thorianite (thorium(IV) oxide), (001) biaxial strain, ε = -1% by r²SCAN (remark: doubtful) → directional harmonic mean hole mass ⟨1/m_h*⟩⁻¹ 1.218 m0
orthorhombic Ba₂CaAs₂ in Cmc2₁, No. 36, (001) biaxial strain, ε = +2.4% by PBE+D3 → directional harmonic mean hole mass ⟨1/m_h*⟩⁻¹ 0.547 m0
InGa2Al3P6 in Pm by r²SCAN → directional harmonic mean hole mass ⟨1/m_h*⟩⁻¹ 0.328 m0
monoclinic HfSn₂S₃Se₃ in Cm, No. 8 by rev-vdW-DF2 (remark: doubtful: the gap is so narrow that the bands may be inverted) → directional harmonic mean hole mass ⟨1/m_h*⟩⁻¹ 0.491 m0
tetragonal LaBeSbO in P4/nmm, No. 129 by GGA-PBE → directional harmonic mean hole mass ⟨1/m_h*⟩⁻¹ 0.273 m0
trigonal Cs₂SnF₆ (cesium hexafluorostannate(IV)) in P3̄m1, No. 164 by DFT-LDA (remark: doubtful) → directional harmonic mean hole mass ⟨1/m_h*⟩⁻¹ 4.726 m0
monoclinic ordered MoSe₀.₇₅S₁.₂₅ in Cm, No. 8 by PBE+D3(BJ) → directional harmonic mean hole mass ⟨1/m_h*⟩⁻¹ 0.802 m0
rhombohedral ordered ZnS₀.₈Se₀.₂ in R3m, No. 160 by DFT-LDA → directional harmonic mean hole mass ⟨1/m_h*⟩⁻¹ 0.391 m0
rhombohedral ordered Zr₁.₅Hf₁.₅N₄ in R3̄m, No. 166 by GGA-PBEsol → directional harmonic mean hole mass ⟨1/m_h*⟩⁻¹ 0.603 m0
orthorhombic K₅AuO₂I₂ in Pbam, No. 55 by GGA-PBEsol (remark: doubtful: the result may have an error that comes from the set-up or the analysis) → directional harmonic mean hole mass ⟨1/m_h*⟩⁻¹ 6.684 m0
orthorhombic La₂ScTaO₇ in Cmmm, No. 65 by GGA-PBE (remark: doubtful) → directional harmonic mean hole mass ⟨1/m_h*⟩⁻¹ 1.487 m0
orthorhombic Al₇P₃Sb₄ in Imm2, No. 44 by GGA-PBE → directional harmonic mean hole mass ⟨1/m_h*⟩⁻¹ 0.248 m0
SnBr4 in P21/c, at 4 GPa by GLLB-SC → directional harmonic mean hole mass ⟨1/m_h*⟩⁻¹ 0.824 m0
tetragonal Cs₂ZrBrI₅ in I4mm, No. 107 by GGA-PBE (remark: doubtful) → directional harmonic mean hole mass ⟨1/m_h*⟩⁻¹ 1.011 m0
monoclinic GeSi₂O₆ in C2, No. 5 by GGA-PBE (remark: doubtful) → directional harmonic mean hole mass ⟨1/m_h*⟩⁻¹ 3.424 m0
β-quartz silicon(IV) oxide by GLLB-SC (remark: doubtful) → directional harmonic mean hole mass ⟨1/m_h*⟩⁻¹ 5.817 m0
cubic ordered Si₀.₆₂₅Ge₀.₃₇₅ in P4̄3m, No. 215, (111) biaxial strain, ε = -1.2% by GLLB-SC → directional harmonic mean hole mass ⟨1/m_h*⟩⁻¹ 0.189 m0
trigonal InAl₅As₂Sb₄ in P3m1, No. 156 by LAK → directional harmonic mean hole mass ⟨1/m_h*⟩⁻¹ 0.213 m0
tetragonal ordered In₀.₅Al₀.₅BN₂ in P4̄m2, No. 115 by DFT-LDA (remark: doubtful) → directional harmonic mean hole mass ⟨1/m_h*⟩⁻¹ 0.689 m0
trigonal BaSr₂Hf₃O₉ in P3̄m1, No. 164 by GGA-PBEsol (remark: doubtful) → directional harmonic mean hole mass ⟨1/m_h*⟩⁻¹ 1.259 m0
cubic Li₃SrAlTe₄ in P4̄3m, No. 215, (001) biaxial strain, ε = +2% by DFT-LDA → directional harmonic mean hole mass ⟨1/m_h*⟩⁻¹ 0.699 m0, strain energy 3.594 meV per atom, direction-averaged in-plane stress σ_ip (positive for tension) 0.946 GPa
Sc₂BiSbSe₄Te₂, free-standing 2D crystal, +1% in-plane biaxial strain by WC → directional harmonic mean hole mass ⟨1/m_h*⟩⁻¹ 0.400 m0
trigonal Al₆PAs₃Sb₂ in P3m1, No. 156 by GGA-PBE → directional harmonic mean hole mass ⟨1/m_h*⟩⁻¹ 0.260 m0, arithmetic mean of the Voigt and Reuss shear moduli 34.92 GPa, Young's modulus (Voigt–Reuss–Hill average) 88.01 GPa, stiffness matrix element C11 111.7 GPa, stiffness matrix element C12 39.71 GPa
monoclinic LaCuS₂ in P2₁/c, No. 14 by GGA-PBE → directional harmonic mean hole mass ⟨1/m_h*⟩⁻¹ 0.503 m0
monoclinic TaNb₂VO₁₀ in Pm, No. 6, +0.75% [100] uniaxial strain by r²SCAN+D3(BJ) (remark: doubtful) → directional harmonic mean hole mass ⟨1/m_h*⟩⁻¹ 2.074 m0
trigonal Ti₂Si₃C₅ in P3m1, No. 156, +1% axial strain along [0001] at fixed cross-section by GGA-PBE (remark: doubtful) → directional harmonic mean hole mass ⟨1/m_h*⟩⁻¹ 0.858 m0
rhombohedral ordered K₀.₅Li₀.₅Ta₀.₅Nb₀.₅O₃ in R3, No. 146 by DFT-LDA (remark: doubtful) → directional harmonic mean hole mass ⟨1/m_h*⟩⁻¹ 2.330 m0
trigonal ordered In₀.₅Ga₀.₅N in P3m1, No. 156, (112̄0) biaxial strain, ε = +3% by r²SCAN (remark: doubtful: the gap is so narrow that the bands may be inverted) → directional harmonic mean hole mass ⟨1/m_h*⟩⁻¹ 0.131 m0
trigonal ZrSi₅C₆ in P3m1, No. 156 by GFN1-xTB (tight binding) → directional harmonic mean hole mass ⟨1/m_h*⟩⁻¹ 1.254 m0
rhombohedral CaAl₂SnO₆ in R32, No. 155, at p = 15 GPa by r²SCAN (remark: doubtful) → directional harmonic mean hole mass ⟨1/m_h*⟩⁻¹ 1.859 m0
monoclinic ordered Mg₀.₅Cd₀.₅WO₄ in P2, No. 3 by GGA-PBEsol (remark: doubtful) → directional harmonic mean hole mass ⟨1/m_h*⟩⁻¹ 2.335 m0
In5GaN6 in P31m by r²SCAN+D3(BJ)-ATM → directional harmonic mean hole mass ⟨1/m_h*⟩⁻¹ 0.134 m0